DFT results

formula  symmetry  case  theory  result
zincblende GaP  No. 216  N on the P site  HSE06  shortest N–Ga bond length, q = 0 2.08 angstrom; N displacement from the ideal lattice site, charge state 0 0.00 angstrom; shortest N–Ga bond length, q = -1 2.04 angstrom; N displacement from the ideal lattice site, charge state -1 0.02 angstrom
zincblende GaSb  No. 216  N on the Sb site  DD-RSH-CAM  shortest N–Ga bond length, q = 0 2.11 angstrom; N displacement from the ideal lattice site, charge state 0 0.00 angstrom; shortest N–Ga bond length, q = -1 2.07 angstrom; N displacement from the ideal lattice site, charge state -1 0.02 angstrom; shortest N–Ga bond length, q = -2 2.04 angstrom; N displacement from the ideal lattice site, charge state -2 0.05 angstrom